DFT results

tetragonal SnPbSeTe (space group P4/nmm, no. 129), under biaxial strain of -1.5% in the (001) plane / rev-vdW-DF2 / average of the two in-plane principal stresses (tension taken as positive) -2.164 GPa
tetragonal Sc3CoAg2 (space group P4/mmm, no. 123), +2.25% biaxial (001) strain at constant perpendicular cell length / DFT-PBEsol / average of the two in-plane principal stresses (tension taken as positive) 4.290 GPa
tetragonal Ti2Co3Al (space group P4/mmm, no. 123), -2.25% biaxial (001) strain at constant perpendicular cell length / DFT-PBEsol / average of the two in-plane principal stresses (tension taken as positive) -9.384 GPa
monoclinic In2BiSb (space group P2_1/m, no. 11), under biaxial strain of +0.75% in the (100) plane / DFT-PBEsol / average of the two in-plane principal stresses (tension taken as positive) 0.376 GPa
tetragonal Ba2MgS2Br2 (space group I4/mmm, no. 139), +3.6% biaxial (001) strain at constant perpendicular cell length / r2SCAN+D4 / average of the two in-plane principal stresses (tension taken as positive) 3.143 GPa
SrCaPt4Sb4 (space group P4mm), +4.5% biaxial strain in the (001) plane / DFT-r2SCAN / average of the two in-plane principal stresses (tension taken as positive) 3.420 GPa
BaCu2O2 (space group I41/amd), +2% biaxial strain in the (001) plane / DFT-PBEsol (remark: doubtful) / average of the two in-plane principal stresses (tension taken as positive) 1.827 GPa
hexagonal UPt4B (space group P6/mmm, no. 191), under biaxial strain of +1% in the (11-20) plane / DFT-r2SCAN (remark: doubtful) / average of the two in-plane principal stresses (tension taken as positive) 2.958 GPa
HfSiSe (space group P4/nmm), +2% biaxial strain in the (100) plane / DFT-PBEsol / average of the two in-plane principal stresses (tension taken as positive) 4.056 GPa
trigonal SrRuFeO6 (space group P-31c, no. 163), under biaxial strain of -4.5% in the (0001) plane / DFT-r2SCAN / average of the two in-plane principal stresses (tension taken as positive) -12.32 GPa
tetragonal Sc2ZnSb4 (space group P-4m2, no. 115), under biaxial strain of +0.8% in the (001) plane / vdW-DF2 / average of the two in-plane principal stresses (tension taken as positive) 0.530 GPa
monoclinic Cd4HgS4Te (space group Cm, no. 8), +1.6% biaxial (001) strain at constant perpendicular cell length / DFT-PBEsol / average of the two in-plane principal stresses (tension taken as positive) 1.852 GPa
Ti3AlN (space group Pm-3m), +3% biaxial strain in the (111) plane / DFT-r2SCAN / average of the two in-plane principal stresses (tension taken as positive) 6.677 GPa
Bi2TeO6 (space group Cmce), -2% biaxial strain in the (100) plane / DFT-r2SCAN / average of the two in-plane principal stresses (tension taken as positive) -5.095 GPa
monoclinic AuAgS4 (space group P2/c, no. 13), +3% biaxial (001) strain at constant perpendicular cell length / DFT-PBEsol / average of the two in-plane principal stresses (tension taken as positive) 2.642 GPa
rhombohedral LaCuO3, under biaxial strain of +0.5% in the (0001) plane / DFT-PBEsol (remark: doubtful) / average of the two in-plane principal stresses (tension taken as positive) 1.286 GPa